| formula | case | functional | remark | transition-state energy relative to the separated reactants [eV] | E_a from the adsorbed state [eV] |
|---|---|---|---|---|---|
| amorphous SiO₂ film surface with an areal OH density of 4.1/nm² | reaction O-H* + Hf(NEtMe)4 → O-Hf(NEtMe)3* + HNEtMe (Hf(NEtMe)4 = tetrakis(ethylmethylamido)hafnium) at a full inhibitor layer of butylphosphonic acid (bound by BuPO3H2 + OH* → PC4H10O3* + H2O; 3.4 per nm²), less one molecule per cell,, slab cell with a surface area of 1.45 nm² | ωB97M-V//r2SCAN+rVV10 | not checked against measurements; an unconfirmed saddle; one patch of a glass that a learned potential made; the slab has a lower form | -1.17 | 0.70 |